Calculated properties

r2SCAN meta-GGA gives RbKMn2Cl6 in Cmmm (remark: doubtful) a hole mass (harmonic mean over directions) of 0.651 m_e. DFT (PBEsol) predicts that the (110) surface of CrIr2Zn in P4/mmm, No. 123 (d_slab = 3.8 Å) has a surface energy of 3.0 J/m². r2SCAN meta-GGA predicts that Nb substituting for Ti in TiVFeCo in F-43m (1 in 8) (remark: doubtful) has a density of states within about 0.4 eV of the Fermi level of 0.773 states/eV per atom, a spin polarisation near the Fermi level of 55.48 %, a net spin moment of the cell of 15.41 μB and a largest spin moment on one atom of 1.713 μB. PET-MAD-S 1.6+D3(BJ) (machine-learned potential) predicts that a 2D sheet of Te2As2Se in R-3m, No. 166 (3-layer) has a cleavage energy of 0.4 J/m².